Simulation summary

crystal	space group	system	theory	vacuum work function [eV]
(010)-oriented Pt₃NiSi₄ surface	P2₁/m, #11	7.1 Å film	r2SCAN meta-GGA	4.77